Q: What does LAK on r2SCAN geometries give for magnesium-doped InAlP₂ (P-4m2) containing 6.8×10²⁰ cm⁻³ of substitutional Mg_Al (6.25% of that sublattice) (long-range-ordered alloy, regularly spaced neutral dopants, constrained to the pristine r2SCAN cell, no SO coupling) (remark: the same calculation in HSE06 missed its lab check)?
A: The calculated ΔE_g (undoped host, same hole density, jellium background) is 0.024 eV, the m*_h,opt of the undoped host at matched carrier density with jellium compensation is 0.705 m_0 and the ħω_p (unscreened, undoped host with jellium background, equal hole density) is 1.15 eV.